DFT results

- interstitial Al impurity in hydrogenated silicon nitride dielectric (amorphous SiN:H, [H] = 20 at.%), charge +3, Fermi level at mid-gap, mean over cells' lowest sites: DD-PBE0 on r2SCAN geometries (remark: not checked against measurements; the glass is a bond-switching model; the guest binds to a flaw of the glass in some cells) insertion energy relative to an isolated Al atom -1.42 eV
- gas-phase dissociative ionization e⁻ + BMe2(NMe3) → BMe2 + NMe3⁺ + 2 e⁻: PBE0-D3(BJ)//ωB97X-D3(BJ) (remark: not checked against measurements) thermochemical threshold at 0 K 8.60 eV
- amorphous mixed oxide of indium, gallium and zinc in the atomic proportions 1:1:2, O atom (bonded to 1 Ga and 2 Zn; 3.51 Å from the defect) at interstitial H (charge -1; as a hydroxyl; nearest metals Zn at 2.5 Å, Zn at 2.5 Å, Zn at 2.6 Å, Ga at 2.7 Å and In at 2.8 Å): LAK on r2SCAN geometries (remark: such values missed their lab check; a learned potential made the glass; metals trap two of the electrons, and in HSE06 such forms are almost never as stable as charge +1; includes a lasting rearrangement of the glass) C_Q(¹⁷O) 4.22 MHz
- cobalt disilicide (CoSi₂) [Fm3̄m, cubic], fluorite-type structure, in uniaxial strain normal to (110), lateral lattice held: r2SCAN volume strain εV in tension at ε = 1.2% 1.2 %, volume strain εV in tension at ε = 3% 3.0 %, volume strain εV in tension at ε = 6% 6.0 %, volume strain εV in tension at ε = 9% 9.0 %, volume strain εV in tension at ε = 12% 12.0 %
- free pair of neutral helium and tellurium atoms, lowest electronic state found, positive if the Te end is positive: scalar-relativistic r2SCAN net electric dipole at a pair distance of 0.35 Å -0.18 D, net electric dipole at a pair distance of 0.4 Å -0.24 D, net electric dipole at a pair distance of 0.45 Å -0.38 D, net electric dipole at a pair distance of 0.5 Å -0.61 D, net electric dipole at a pair distance of 0.6 Å -1.18 D, net electric dipole at a pair distance of 0.7 Å -1.47 D
- single Si vacancy at the Si-terminated YSi(110) surface (CrB type), ideal cut, lowest-energy termination: RPBE (remark: not checked against measurements; uses lower magnetic states in which it wasn't relaxed; this ideal face wouldn't be stable in equilibrium) effective formation energy E_f,eff at T = 300 °C, referenced to the stoichiometric bulk 0.31 eV
- gallium(III) nitride (GaN) [P6₃mc, hexagonal], 1/3[11̄00](0001) slip, in the glide set, with 10×10²⁰ free holes per cm³: LDA on r2SCAN geometries (remark: not checked against measurements) unstable stacking-fault energy, relaxed only along the normal 1801 mJ/m², γ-surface energy at the full slip vector, atoms relaxed only perpendicular to the slip plane 39.9 mJ/m²
- germanium (Ge), Naᵢ, in the lowest form on its migration path: r2SCAN (remark: this method missed its lab check) relaxation volume in charge state +1 with the Fermi level at the valence band maximum 17.9 Å^3, relaxation volume for q = +1, EF at the CBM 25.4 Å^3
- breakdown of Rh(CH₂CHCH₂)(CO) already adsorbed on rhodium (211) into Rh(CO)* and CH₂CHCH₂*: rev-vdW-DF2 (remark: this method missed its lab check; no saddle, and the path may rise further) barrier along the proposed path, relative to the adsorbed reactant 0.04 eV
- gaseous Si2H5⁺, singlet, cation of: disilanyl radical: ωB97X-D3(BJ) Hirshfeld (stockholder) charge of the central Si 0.67 e, Hirshfeld charge per terminal H on the central Si atom 0.01 e, net Hirshfeld charge of the SiH3 fragment 0.32 e
- wurtzite ZnO with Li on 25% of the cation sites and Al on 25% of the cation sites, stress-free, one quasi-random Zn24Li12Al12O48 cell: PBEsol (remark: not checked against measurements) unit-cell dimension a 3.166 Å, c 5.051 Å
- amorphous In-Ga-Zn oxide (In:Ga:Zn = 3:2:1), In atom (bonded to 6 O at 2.10 to 2.30 Å), defect-free, quenched sample 2: LAK on r2SCAN geometries (remark: such values missed their lab check, which had only other elements; a learned potential made the glass) ¹¹⁵In quadrupolar coupling constant C_Q 248 MHz
- a free-standing (100) film of 8 cation layers cut from monoclinic (P21/c) HfO2, bare: PBEsol on r2SCAN+rVV10 geometries (remark: not checked against measurements) surface energy per unit area (mean of both faces) 1.81 J/m^2, total energy relative to the bulk m-phase (P21/c) 385.1 meV per cation, magnitude of the vacuum-level step across the film 0.00 eV
- platinum silicide (PtSi) [Pnma, orthorhombic], freestanding 0.54-nm-thick (010)-oriented thin film, 3 atomic layers, 300 K, current along [001]: PBEsol + non-self-consistent spin-orbit coupling on rescaled r2SCAN geometries (remark: not checked against measurements) width-normalized ballistic conductance 2.99 G₀/nm, area-specific ballistic conductance G_bal/A 0.430 ×10¹⁵ S/m², ballistic conductance per unit area relative to bulk 1.10, conductivity relative to bulk at the same constant relaxation time 0.637
- bare TiN(100) surface, (1-ethyl-1,4-cyclohexadiene)(ethylbenzene)ruthenium adsorbed on a full inhibitor layer of acetic acid (bound by AcOH → C2H3O2* + ½ H2; 5.6 per nm²), less one molecule per cell,, 1.78 nm² cell, gas at 10 Pa: transition-state theory on r2SCAN+rVV10 (remark: not checked against measurements; with estimated vibrations) log₁₀ of the equilibrium fractional surface coverage of the undissociated molecule at 250 °C, reactions excluded -5.0
- gaseous YF2⁺, singlet, cation of: yttrium difluoride: ωB97X-D3(BJ) harm. freq. (mode 1/3, ascending) 146 cm-1, harm. freq. (mode 2/3, ascending) 676 cm-1, harm. freq. (mode 3/3, ascending) 684 cm-1
- tetragonal Hf₀.₅Zr₀.₅O₂ (P42/nmc) whose cation sites are 6.25% Gd and 6.25% Sc and whose O sites are 3.12% vacant for charge compensation, stress-free, one quasi-random Hf14Zr14Gd2Sc2O62 cell: r2SCAN+rVV10 (remark: the tetragonal cell is distorted, and is tetragonal only on average) Z*(Gd), mean 4.02 e, Z*(Hf), mean 5.22 e, Z*(Zr), mean 5.35 e, Z*(Sc), mean 3.95 e, Z*(O), mean -2.64 e
- aqueous SiH₃-SnH₃ + OH⁻ reaction (Si–Sn cleavage, SiGeSn cluster model), 3 further explicit waters, etchant at 1 mol/L, associative path: PBE0-D3(BJ)/SMD//B3LYP-D4 (remark: this method missed its lab check) complexation free energy at 25 °C (reactant complex minus separated reactants) 33.0 kJ mol⁻¹, Gibbs free energy change at 25 °C from the separated reactants to transition state 1 (Si-O bond-forming step) 55.2 kJ mol⁻¹, free energy of intermediate 1 (adduct) at 25 °C with respect to the separated reactants 41.2 kJ mol⁻¹, Gibbs free energy of TS2 (Si–Sn bond cleavage) relative to the separated reactants at 25 °C 44.7 kJ mol⁻¹, relative Gibbs energy ΔG of INT2 (bond cleaved, incoming group bound to the central atom, 25 °C, separated reactants as zero) -20.4 kJ mol⁻¹, ΔG‡ for H transfer via TS3 measured from the separated reactants at 25 °C 11.7 kJ mol⁻¹
- solid Ga2(C11H24Te2)Cl6 (C11H24Te2 has SMILES CC(C)(C)[Te]CCC[Te]C(C)(C)C), molecular crystal, space group P-1, 2 formula units per primitive cell: PBE0-D4//rev-vdW-DF2 (remark: the same calculation in rev-vdW-DF2 missed its lab check on differences between like compounds) ΔE_sub (static, no vibrations) 190.5 kJ mol⁻¹, molar enthalpy of sublimation at T = 298 K 185.0 kJ mol⁻¹, D4 dispersion contribution to the static sublimation energy 157.7 kJ mol⁻¹
- zircon-type hafnium orthosilicate, N_{O}, charge 0, spin 1/2, about Cs symmetry, nucleus: O with 1 Si at 1.62 Å and 2 Hf at 2.11 to 2.26 Å, 2.81 Å from the atom with the most spin, mean of 2 alike: DD-PBE0 on HSE06 geometries (remark: the sign means little, as η is near 1) ¹⁷O quadrupolar coupling constant CQ 2.70 MHz
- amorphous InGaZnO4 of low density (5.24 g/cm³), O atom (bonded to 1 In, 1 Ga and 1 Zn; 3.13 Å from the defect) at an O vacancy holding two H (charge +2; as one H on metal and a hydroxyl; the missing O was bonded to 2 In and 2 Zn; nearest metals Zn at 1.9 Å, Zn at 2.0 Å, In at 2.3 Å, In at 2.7 Å and Ga at 3.5 Å): HSE06 on r2SCAN geometries (remark: such values missed their lab check; a learned potential made the glass) C_Q(¹⁷O) 6.15 MHz
- gas-phase dissociative ionization e⁻ + AlMe(SiH3) → Al(SiH3) + CH3⁺ + 2 e⁻: PBE0-D3(BJ)//ωB97X-D3(BJ) (remark: not checked against measurements) thermochemical threshold at 0 K 12.17 eV
- silicon carbide (SiC) [P6₃mc, hexagonal], Zr_Si substitutional defect at a (0001) double Shockley SF (DSSF) with (6,2) stacking, 4H polytype, Zhdanov numbers counted towards the Si face, charge 0: PBEsol on rescaled r2SCAN geometries (VASP) (remark: not checked against measurements) segregation energy at the site closest to the fault plane (relative to the bulk cubic site, negative if bound) 0.169 eV, segregation energy at the most favorable site near the fault (relative to the bulk cubic site, negative if bound) 0.164 eV
- Hf₀.₅Zr₀.₅O₂ (polar orthorhombic Pca2₁) doped with Y on 6.25% of the cation sublattice and charge-balanced by vacancies on 1.56% of O sites, (111) film at -3% biaxial strain, one quasi-random Hf15Zr15Y2O63 cell, uniform polarization reversal with oxygen crossing the cation planes, through Pbcm: r2SCAN+rVV10 (remark: not checked against measurements) transition-state energy for polarization switching, relative to the initial polar state 122.7 meV per formula unit, energy offset of the reversed-polarization state from the starting state, without dopant migration 12.0 meV per formula unit, ferroelectric polarization Ps along c, half of the total reversal 2P_s 65.4 μC/cm², out-of-plane Ps 39.5 μC/cm²
- β-Si₃N₄(0001) with 6.0 Si-H/nm² and 6.0 NH/nm², HfCl4 adsorbed, 1.50 nm² cell, gas at 10 Pa: transition-state theory on ωB97M-V//r2SCAN+rVV10 (remark: not checked against measurements) log₁₀ of the equilibrium fractional surface coverage of the undissociated molecule at 250 °C, reactions excluded -6.1
- aqueous [Al(C3H5O3)(H2O)4]²⁺, octahedral, singlet, ligand bound by 1 alcohol OH and 1 carboxyl O, protonated at coordinated alcohol O; ligand, in any protonation state: L-lactate: B3LYP-D4/C-PCM with no outer waters Al-O(carboxy) bond length 1.840 Å, bond length from Al to the ligand's alcohol OH 1.904 Å, min. Al–water bond length 1.895 Å, largest Al–Ow bond distance 1.934 Å
- Si₂H₆ adsorbate on θ-TaN(0001) with 100% NH occupancy of the next N layer sites, coverage 1.12 per nm², intact: rev-vdW-DF2 (remark: not checked against measurements; an idealized termination) Ead (negative values indicate attraction to the surface) -0.29 eV
- rutile GeO2 [P42/mnm], interstitial Cr: r2SCAN with HSE06 band edges (remark: a lower state may be missing; less sure for a partly filled d or f shell; an unsure finite-size correction; the host's gap may be too narrow) charge-state transition level (3+/2+) referenced to the VBM 2.88 eV, charge-state transition level (3+/2+) under the CBM 0.88 eV
- interstitial C at the coincidence interface of tetragonal MoSi2(110) with two sheets of graphene, one solute atom per 0.71 nm², matched at 4:13 surface cells, rotated by 13.9°, graphene strained by 2.1% and 1.8%: r2SCAN+rVV10 (remark: not checked against measurements; an idealized interface, with no sites tried inside the graphene; may not be fully relaxed) surface segregation energy of an interstitial solute from bulk MoSi₂ onto the MoSi₂ fracture surface (< 0 when bound) -4.28 eV
- a-HfO₂ on a-In₂O₃, mean line of the regular O atoms inside the amorphous In2O3 in a stack: PBEsol ΔSCF on HSE06 geometries (remark: one small model of the interface) O 1s photoelectron binding energy Eb (from the a-In₂O₃ valence-band top, scale anchored to one experimental line) 528.51 eV
- amorphous In-Ga-Zn oxide (In:Ga:Zn = 2:2:1), In atom (bonded to 7 O at 2.11 to 2.47 Å), defect-free, quenched sample 2: r2SCAN (remark: such values missed their lab check, which had only other elements; a learned potential made the glass) ¹¹⁵In quadrupolar coupling constant C_Q 209 MHz, η (EFG) 0.82
- free pair of neutral iron and copper atoms, lowest electronic state found, the interaction energy over the bare nuclei's repulsion: scalar-relativistic r2SCAN (remark: not checked against measurements) screening function at r = 0.25 Å 0.185, screening function at r = 0.3 Å 0.144, screening function at r = 0.35 Å 0.115, screening function at r = 0.4 Å 0.0915, screening function at r = 0.45 Å 0.0704, screening function at r = 0.5 Å 0.0546